DFT results

- Si dangling bond back-bonded to three Si atoms near the HfSiO₄/Si(001) interface, 0.5 Å into the Si from interface 2, the lower (001) face of Si against HfSiO4, total charge 0, reaction: Si• + HF → Si-F + H: DFT (r2SCAN) (remark: one path at one site in one model; not checked against measurements) reaction energy from separated reactants to separated products 0.22 eV